## orthorhombic Hf4CN [Cmmm, #65], (100) surface plane, 7.6 Å thick film
PBE results
surface energy: 2.4 J/m2

## In2AlAs3 [I-4m2], (100) surface, 8.5 Å film
PBEsol results
remark: doubtful: it includes the strain energy of another functional's geometry
surface energy: 0.6 J/m2

## PdTe2 [Pa-3], (001) surface, 13.5 Å film
PBE results
surface energy: 0.2 J/m2

## hexagonal GaVC2 (gallium vanadium carbide) [P63mc, #186], (11-20) surface plane, 8.2 Å thick film
PET-OMAD-S (machine-learned potential) results
surface energy: 2.0 J/m2

## tetragonal yttrium nickel borocarbide [I4/mmm, #139], (100) surface plane, 5.3 Å thick film
r2SCAN results
surface energy: 2.4 J/m2

## sinoite (disilicon dinitride oxide), (010) surface plane, 11.0 Å thick film
r2SCAN results
remark: doubtful: it includes the strain energy of another functional's geometry
surface energy: 2.3 J/m2

## α-lithium aluminum oxide, (10-10) surface plane, 8.2 Å thick film
PW91 results
remark: doubtful: it includes the strain energy of another functional's geometry
surface energy: 3.4 J/m2

## trigonal YAlN2 (yttrium aluminum nitride) [P3m1, #156], (11-20) surface plane, 8.6 Å thick film
PBE results
remark: doubtful: it includes the strain energy of another functional's geometry
surface energy: 0.7 J/m2